[ωB97M-V//PBE0-D3(BJ)] gas-phase reaction Mo(NtBu)2(OiPr)2 → Mo(NtBu)2H(OiPr) + Me2CO (remark: not checked against measurements): reaction enthalpy at 298 K = 131.9 kJ mol⁻¹, ΔG (298 K, 1 bar) = 73 kJ mol⁻¹, ΔG (500 K, 1 bar) = 31 kJ mol⁻¹, ΔG (700 K, 1 bar) = -11 kJ mol⁻¹
[PBE0-D3(BJ)] the gas-phase reaction SbMe3 + NH3 → SbMe2(NH2) + CH4 (remark: not checked against measurements): reaction enthalpy at 298 K = -13.8 kJ mol⁻¹, ΔrS(298 K, 1 bar) = 5 J/(mol K)
[r2SCAN-D4//PBE0-D3(BJ)] gas-phase reaction SiH2(CH3)2 → SiHCH3 + CH4 (remark: not checked against measurements): reaction enthalpy at 298 K = 237.7 kJ mol⁻¹
[r2SCAN-D4//PBE0-D3(BJ)] gas-phase reaction WO2F → WO2 + F: reaction enthalpy at 298 K = 613.0 kJ mol⁻¹
[CCSD(T)//PBE0-D3(BJ)] the gas-phase reaction SnH3(NEt2) → SnH2 + HNEt2 (remark: not checked against measurements): reaction enthalpy at 298 K = 61.4 kJ mol⁻¹
[r2SCAN-D4//PBE0-D3(BJ)] gas-phase reaction CH3C(O)CHO → OCHCO + CH3 (remark: not checked against measurements): reaction enthalpy at 298 K = 301.4 kJ mol⁻¹
[PBE0-D3(BJ)] gas-phase reaction Al(CH3)BrCl → AlBrCl + CH3 (remark: not checked against measurements): reaction enthalpy at 298 K = 332.9 kJ mol⁻¹, entropy change of the reaction at 298 K and 1 bar = 148 J/(mol K)
[ωB97M-V//PBE0-D3(BJ)] gas-phase reaction Cr(hfac)3 + H2O → Cr(OH)(hfac)2 + Hhfac, hfac: hexafluoroacetylacetonato (remark: not checked against measurements): reaction enthalpy at 298 K = 148.3 kJ mol⁻¹, ΔG (298 K, 1 bar) = 125 kJ mol⁻¹, ΔG (500 K, 1 bar) = 108 kJ mol⁻¹, ΔG (700 K, 1 bar) = 91 kJ mol⁻¹
[ωB97M-V//PBE0-D3(BJ)] gas-phase reaction In(OMe)3 → InH(OMe)2 + HCHO (remark: not checked against measurements): reaction enthalpy at 298 K = 83.0 kJ mol⁻¹, ΔG (298 K, 1 bar) = 36 kJ mol⁻¹, ΔG (500 K, 1 bar) = 1 kJ mol⁻¹, ΔG (700 K, 1 bar) = -34 kJ mol⁻¹
[PW6B95-D3(BJ)//ωB97X-D3(BJ)] gas-phase ligand-exchange reaction SiCl(CH3)3 + AlCl3 → SiCl2(CH3)2 + Al(CH3)Cl2 (remark: not checked against measurements): enthalpy of reaction at 298 K = 37.4 kJ mol⁻¹
[ωB97M(2)//PBE0-D3(BJ)] gas-phase reaction MoHCp(CO)3 → MoH(CO)3 + Cp (remark: not checked against measurements; far from the other functionals): reaction enthalpy at 298 K = 532.9 kJ mol⁻¹
[RPBE//PBE0-D3(BJ)] gas-phase reaction AlCpI2 → AlI2 + Cp (remark: not checked against measurements): reaction enthalpy at 298 K = 249.0 kJ mol⁻¹